YCuOSe (P4/nmm) was studied in HSE06+D3, where its cell volume per atom equals 15.6 Å3/atom.

Within r2SCAN meta-GGA, NaLuSeS (R3m) is found to have a crystal density of 5.57 g/cc and an E_coh per atom of 4.73 eV atom⁻¹.

PtLi₂Ge (F4̄3m, no. 216) was studied in phonons alone in PBEsol, at 300 K, where its electron mean free path λ (300 K) equals 7.6 nm.

Within r2SCAN meta-GGA, SnTlSr (P6₃mc, no. 186) is found to have a net magnetic moment μ of 0.00 μB per atom.